Computed values

According to r2SCAN with HSE06 band edges, VPd₂ on boron phosphide (001) (remark: this method failed its lab check) has an electron barrier of 1.29 eV and a hole barrier of 0.66 eV.
According to r2SCAN with HSE06 band edges, Ta2AlC on Si(001) (remark: this method failed its lab check) has an electron barrier of 0.22 eV and a hole barrier of 0.90 eV.
According to r2SCAN with HSE06 band edges, TaNi2 on GaN(000-1) (remark: this method failed its lab check) has an electron barrier of 0.95 eV and a hole barrier of 2.21 eV.
According to r2SCAN with HSE06 band edges, Ag₃Sb on AlGaN₂(0001̄) (remark: this method failed its lab check) has an electron barrier of 3.22 eV and a hole barrier of 0.97 eV.